DFT-LDA run on ZrS2 in P-3m1, neutral S vacancy, under -4.5% of biaxial strain in the (0001) plane, 27-atom cell, S-rich (remark: doubtful: it includes the strain energy of another functional's geometry) finished: defect formation energy = 3.02 eV
DFT (PBEsol) run on Mg2SSe in P-4m2 finished: average volume per atom = 24.3 A^3/atom
MACE-MPA-0 (machine-learned potential) run on Na3BN2 in P21/c, neutral Na vacancy (11-fold site), 24-atom cell, from the pure elements finished: defect formation energy = 0.48 eV
DFT (PBEsol) run on Bi3SbS3Te3, free-standing 2D crystal finished: computed largest eigenvalue gap in the neighborhood of the Fermi level = 0.731 eV, computed gap between the highest occupied and lowest unoccupied levels = 0.731 eV
DFT (PBEsol) run on E-phase TiNiSi(010), slab thickness = 7.3 Å finished: work function = 4.52 eV
SevenNet-0 (machine-learned potential) run on Ta2Si (ditantalum silicide) in I4/mcm, Ge substitutional on Si (Ge(Si)), 1-in-8 replacement finished: substitution energy E_sub = 0.76 eV
DFT (PBE) run on La3LuO6 in R-3 finished: average volume per atom = 17.3 A^3/atom
DFT (PBE) run on MgCdZn2O4 in P3m1, N substituting for O (site 4 of 8), 12.5% N finished: cell parameter a = 3.336 Å, c-axis lattice parameter = 22.16 Å, average nearest-neighbor distance at the 4-coordinate dopant site = 2.070 Å, per-atom volume change ΔV/V0 = -0.577 %
r2SCAN+rVV10 run on FeCo2Pt in Pmmm, neutral Fe antisite on the Pt site (Fe(Pt)), 32-atom supercell finished: density of states N(E) averaged over approximately EF ± 0.4 eV = 0.856 states/eV per atom, DOS spin polarization near EF = -69.58 %, net μ_spin per cell = 58.36 μ_B, largest single-site spin moment (m_max) = 3.043 μ_B
DFT (PBE) run on Nb2O5 (niobia) in Pbam finished: enthalpy of formation = -2.67 eV per atom; vs lab value: Nb2O5 (phase not stated): formation enthalpy -455.2 kcal/mol, or -2.82 eV/atom (298 K, combustion calorimetry)
DFT (PBE) run on Hf3ZrO8 in P-4m2, Ta substitutional on Zr (Ta(Zr)), 1-in-4 replacement finished: net μ_spin per cell = 0.998 μ_B, largest single-site spin moment (m_max) = 0.651 μ_B
DFT-LDA run on Ge4Si3C(010) in Cm, slab thickness = 3.8 Å finished: VBM depth below vacuum = 4.98 eV
LDA+SOC run on dhcp palladium finished: density of states N(E) averaged over approximately EF ± 0.2 eV = 2.117 states/eV per atom, Fermi-surface average of vF = 2.295 10⁵ m/s
DFT (PBE) run on Li2TaNbO6 in R3, neutral Nb-on-Li antisite (site 1 of 2), 40-atom cell (remark: doubtful: the moment doesn't fit the electron count, so bands are partly filled on this k-mesh) finished: net μ_spin per cell = 1.851 μ_B, largest single-site spin moment (m_max) = 0.608 μ_B
r2SCAN meta-GGA run on Mo3WO12 in Im-3m finished: K0 = 237 GPa
DFT (PBE) run on ZnIn2(101) in I4/mcm, slab thickness = 10.9 Å finished: average distance from each atom to its closest neighbor = 2.875 Å, slab thickness between the outermost nuclei = 9.532 Å, minimum distance between any two atoms = 2.658 Å
HSE06 hybrid DFT run on α-germanium monotelluride finished: computed direct band gap = 0.749 eV
DFT (PBEsol) run on In2GaAl2As5 in R3m finished: cell parameter a = 4.128 Å, c-axis lattice parameter = 50.66 Å, volumetric mass density = 4.851 g/cm3, average distance from each atom to its closest neighbor = 2.488 Å, minimum distance between any two atoms = 2.447 Å
DFT (PBE) run on HfSSe in P-3m1, free-standing 2D crystal, layer count 2 (remark: doubtful) finished: electron affinity (EA) = 5.22 eV
DFT-LDA run on In2ScAlAs4(11-20) in P3m1, slab thickness = 6.3 Å finished: electron affinity (EA) = 4.19 eV
PET-OMat-S (machine-learned potential) run on B1 lead(II) telluride, neutral Pb vacancy (V(Pb)), 32-atom host supercell, Te-rich regime finished: defect formation energy = 0.88 eV
r2SCAN meta-GGA run on wurtzite GaN in P63mc, Sn substituting for Ga, 1 in 18 (remark: doubtful: it includes the strain energy of another functional's geometry) finished: substitution energy E_sub = 3.37 eV
HSE06 hybrid DFT run on KBa4Sb3O in Fmmm, Sr substitutional on Ba (Sr(Ba)), 1-in-16 replacement finished: computed largest eigenvalue gap in the neighborhood of the Fermi level = 1.671 eV, computed gap between the highest occupied and lowest unoccupied levels = 1.671 eV
HSE06@PBE run on As2O3 in Fdd2, sheet, 3 layers finished: VBM depth below vacuum = 6.69 eV